* low-density a-InGaZnO4 model with ρ = 5.24 g·cm⁻³, O atom (bonded to 2 In and 1 Zn; to 2 In, 1 Ga and 1 Zn without the defect; 3.63 Å from the defect) at an O vacancy holding one H (charge -1; as H on metal; the missing O was bonded to 2 Ga and 1 Zn; nearest metals Zn at 1.5 Å, Ga at 1.7 Å, Ga at 2.1 Å, In at 3.3 Å and In at 3.8 Å): r²SCAN (remark: not checked against measurements; a learned potential made the glass; metals trap two of the electrons, and in HSE06 such forms are almost never as stable as charge +1; without the cell's charged background, about 0.2 eV higher per unit of positive charge; with the core hole its sign may differ) initial-state O 1s binding-energy shift (relative to its element's mean in the defect-free film) -0.71 eV, initial-state O 1s binding-energy shift (relative to the same atom without the defect) -0.73 eV